Computed values

cubic CdSe(110) grown on tetragonal AgAlTe₂(110) by r2SCAN+rVV10 (remark: not checked against measurements) -> valence-band offset (CdSe minus AgAlTe₂) -0.74 eV, conduction-band offset (CdSe minus AgAlTe₂) -1.40 eV
a-CaHfO₃/GaN by r2SCAN with hybrid band edges (remark: a learned potential made the glass) -> ΔE_v (barrier for holes) 1.15 eV
Co₂Si/AlGaAs₂(001) Schottky contact by r²SCAN -> interfacial energy per unit area (γ_int) 1.62 J m⁻²
LaPt₅/InGaP₂(110) Schottky contact by r2SCAN with HSE06 band edges (remark: this method failed its lab check) -> Schottky barrier height for electrons 0.89 eV, Schottky barrier height for holes 0.84 eV
tetragonal FePt(100) on orthorhombic ThS₂(001) by r2SCAN+rVV10 with HSE06 band edges (remark: this method failed a lab check: a barrier's change between two metals on one substrate) -> Schottky barrier height for electrons 0.53 eV, Schottky barrier height for holes 1.12 eV
WSi₂(110)/Si(001) interface with Ge substituted for Si, incorporated dose: 0.56x10^14 at/cm2 by r²SCAN (remark: an idealized interface; this method failed its lab check) -> energy of segregation from the silicon interior to the interface -0.11 eV, energy of segregation to the interface from within WSi₂ -0.87 eV, Schottky barrier height change for electrons relative to the clean interface -0.01 eV
Fd-3m Lu2Ti2O7(110) on Pmc21 ScAlN2(110) [wurtzite (10-10)] by r2SCAN+rVV10 -> work of separation 1.75 J m⁻², shortest interatomic distance across the interface 1.85 Å, interface dipole potential -0.24 eV
In₀.₁₂₅Al₀.₈₇₅As₀.₃₇₅Sb₀.₆₂₅/GaSb heterostructure, (001) orientation, at the in-plane lattice constant of GaSb by HSE06+SOC -> conduction-band offset (GaSb minus In₀.₁₂₅Al₀.₈₇₅As₀.₃₇₅Sb₀.₆₂₅) -0.278 eV, valence-band offset (In₀.₁₂₅Al₀.₈₇₅As₀.₃₇₅Sb₀.₆₂₅ minus GaSb) -0.527 eV, calculated E_g(In₀.₁₂₅Al₀.₈₇₅As₀.₃₇₅Sb₀.₆₂₅) 1.395 eV, calculated E_g(GaSb) 0.589 eV
hexagonal YSi₂(11-20)/rhombohedral CuGaO₂(01-12) by r2SCAN+rVV10 (remark: this method failed a lab check: work of separation) -> work of separation 0.86 J m⁻²
P63/mmc V2AlC(0001) on P3221 SiO2(01-11) by r2SCAN+rVV10 (remark: this method failed a lab check: work of separation) -> work of separation 2.44 J m⁻²
F-43m HfPdSn(110) on Pnnm OsSb2(110) by r2SCAN+rVV10 -> work of separation 2.07 J m⁻², shortest interatomic distance across the interface 2.50 Å, interface dipole potential 0.03 eV
cubic Si(110)/cubic GaN(110) by r2SCAN+rVV10 -> work of separation 2.73 J m⁻², shortest interatomic distance across the interface 1.78 Å, interface dipole potential 0.77 eV